Calculations on EuMoO₄ (europium(II) molybdate) in I4₁/a with r2SCANh yield a calculated band gap of 0.68 eV. Calculations on CaHg₃Cd₈S₁₂ in P1 with HSEsol yield a calculated band gap of 1.73 eV. Calculations on Pb2TiO4 in Pnma with r2SCANh yield a calculated band gap of 3.46 eV. Calculations on white phosphorus in P1̄ with r2SCAN+rVV10 yield a calculated band gap of 3.19 eV. Measurements on it find a band gap of 1.9 eV (fibrous red phosphorus).